NbW2S5Se (Cm) by PBE+D3(BJ) -> lattice constant a 12.07 Å, lattice constant b 3.233 Å, lattice constant c 9.560 Å, density 7.173 g/cm³, mean distance to the nearest neighbour 2.423 Å, β of the conventional cell 119.7 °